DFT (PBEsol) run on ZrO2 (Pca2₁) doped with Sn at 25% of the cation sublattice, zero pressure, one Zr24Sn8O64 SQS (remark: not checked against measurements) finished: lattice constant a = 5.310 Å, lattice constant b = 5.038 Å, lattice constant c = 5.089 Å
PBE0-D3(BJ)//ωB97X-D3(BJ) run on gas-phase dissociative electron attachment e⁻ + PEt3 → PEt2⁻ + C2H5 (remark: not checked against measurements) finished: thermochemical threshold energy at 0 K = 2.23 eV
DFT (r2SCAN) run on Si dangling bond (backed by two Si and one O) with P in place of the Si near the interface of HfO2 on Si(001), in the silicon, 0.5 Å away from interface 1 with HfO2, top (001) face (remark: one site in one model; shallow levels aren't counted) finished: stable charge with the Fermi level at the VBM of Si = 0.00 e, stable charge with the Fermi level at the CBM of Si = -2 e
rev-vdW-DF2 run on surface decomposition of Ru(CH3CH)* to Ru* + CH3CH* over Ru(0001) (remark: this method puts whole depositions too far uphill) finished: reaction energy (each species adsorbed separately) = -0.19 eV
r2SCAN ΔSCF on r2SCAN+rVV10 geometries run on amorphous Al2O3 surface with OH at an areal density of 7.2 nm⁻², C atom (bonded to 2 O and C) of intact adsorbed tBuCOOH, surface coverage 0.90 nm⁻² (remark: not checked against measurements; one small patch, and a learned potential made the glass; the surface is metastable, as it has a lower form; less sure, as electrons probably drifted into a level that the hole pulls down) finished: core-level C 1s binding-energy shift (relative to C bonded to 2 O and C in gaseous tBuCOOH) = 0.13 eV, final-state (screening) part of the C 1s shift (relative to C bonded to 2 O and C in gaseous tBuCOOH) = -1.28 eV
LAK on r2SCAN geometries run on amorphous multicomponent oxide with In, Ga and Zn cations in a mole ratio of 2:1:3, Zn atom (bonded to 4 O; 3.47 Å from the defect) at an O vacancy (charge +2; the missing O was bonded to 2 In, 1 Ga and 1 Zn; nearest metals In at 2.4 Å, In at 2.5 Å, Zn at 2.6 Å, Ga at 2.8 Å and Zn at 2.9 Å) (remark: such values missed their lab check; a learned potential made the glass) finished: quadrupole coupling C_Q of ⁶⁷Zn = -8.9 MHz
hybrid DFT (HSE06) run on an interstitial O2 molecule in amorphous Ga-Zn oxide (Ga:Zn = 1:1), at a site beside a void where it rests at charge 0 as a triplet O2 molecule, with O bonded to no metal, and O bonded to no metal (remark: a learned potential made the glass; not checked against measurements, and a related check on crystals missed; one site in one model) finished: transition level below conduction band (0/-2) = 0.96 eV, transition level below conduction band (0/-1) = 1.03 eV, transition level below conduction band (-1/-2) = 0.90 eV
r2SCAN+rVV10 run on (111)-stacked superlattice of perovskite-structured SrTiO3 and LaScO3, repeated bilayers of 3 and 1 cation planes, free of stress, P1 symmetry, pseudocubic axes a, b, c from shortest to longest (remark: not checked against measurements; the cell is polar, so this may be a frozen ferroelectric's response; its symmetry isn't settled; omits the quantum motion that keeps real SrTiO3 non-polar) finished: ionic polarization from formal charges = 8.8 μC/cm²